Computed values

Within phonons at Γ and the response to a field (r2SCAN), ZnAl2GeN4 in I-42m, no. 121 is found to have a total (electronic + ionic) dielectric constant passed to AMSET of 8.8 and a polar phonon effective energy ħω_eff of 94 meV.

Within HSE06, In4SnS4 in Pa-3 is found to have a calculated minimum direct energy gap of 2.09 eV.

The (10-11) surface of Ca3Al2O6 in R-3 was studied in r2SCAN (remark: perhaps lowered by a distortion), where its surface energy equals 1.19 J m-2.

Within r2SCAN, monoclinic Gd2MoO6 is found to have a V/N of 13.2 Å³/atom.